Computed values

| Formula | Space group | Functional | Formation energy [eV/atom] |
|---|---|---|---|
| SrCaAl | Pnma | DFT (r2SCAN) | -0.14 |